First-principles data

Within HSE, cubic perovskite lead zirconium oxide is found to have a total magnetic moment per atom of 0.00 μ_B/atom.
Within r2SCAN+U+rVV10, Li4Mo3O8 (C2) is found to have a total magnetic moment per atom of 0.00 μ_B/atom.
Sc2Si3O9 (P63/mcm) was studied in r²SCAN, where its total magnetic moment per atom equals 0.00 μ_B/atom.
Pb24O23Te (Amm2) was studied in HSE06+D3, where its total magnetic moment per atom equals 0.00 μ_B/atom.
Ta2AlC MAX phase was studied in r²SCAN, where its total magnetic moment per atom equals 0.00 μ_B/atom.
Within r2SCAN+U, CuVO3 (C2/c) is found to have a total magnetic moment per atom of 0.00 μ_B/atom.
Within r²SCAN, La6Fe9Al4As (I4/mcm) (remark: the magnetic order is undecided) is found to have a total magnetic moment per atom of 0.00 μ_B/atom.
Within r²SCAN, AgAu4Sn (C2/m) is found to have a total magnetic moment per atom of 0.00 μ_B/atom.
Within r²SCAN, RbScS2 (P63/mmc) is found to have a total magnetic moment per atom of 0.00 μ_B/atom.
SbAsTe3 (C2/m) was studied in r2SCAN+rVV10, where its total magnetic moment per atom equals 0.00 μ_B/atom.
Within r2SCANh, Al7W8TcO32 (Cm) (remark: the magnetic order is undecided) is found to have a total magnetic moment per atom of 0.04 μ_B/atom.
2H β-gallium(II) selenide was studied in HSE06+D3, where its total magnetic moment per atom equals 0.00 μ_B/atom.
Sc5Pt6Cd (Immm) was studied in r²SCAN, where its total magnetic moment per atom equals 0.00 μ_B/atom.
Bi2CuFeO6 (R3) was studied in r2SCAN+U, where its total magnetic moment per atom equals 0.30 μ_B/atom.
KBa3LaIn4Bi5 (Pc) was studied in r2SCAN+rVV10, where its total magnetic moment per atom equals 0.00 μ_B/atom.
Within r2SCAN+U, Ca8La8Fe8Sn7RuO48 (P1) (remark: the magnetic order is undecided) is found to have a total magnetic moment per atom of 0.03 μ_B/atom.
Within r²SCAN, ZrTi5C6 (C2/m) is found to have a total magnetic moment per atom of 0.00 μ_B/atom.
Within r2SCAN+rVV10, La5YS8 (I-4) is found to have a total magnetic moment per atom of 0.00 μ_B/atom.
Within HSE, AgCu7In8S16 (I-4) is found to have a total magnetic moment per atom of 0.00 μ_B/atom.
Ca4Ag3In (R-3m) was studied in DFT-LDA, where its total magnetic moment per atom equals 0.00 μ_B/atom.
Sc2ZrC2 (R-3m) was studied in r²SCAN, where its total magnetic moment per atom equals 0.00 μ_B/atom.
Na2SnSe3 (P21/c) was studied in HSE06+D3, where its total magnetic moment per atom equals 0.00 μ_B/atom.
Within r²SCAN, BiPd2O4 (P-1) is found to have a total magnetic moment per atom of 0.00 μ_B/atom.
Within r²SCAN, Ti2Sn3O10 (P42/mnm) is found to have a total magnetic moment per atom of 0.00 μ_B/atom.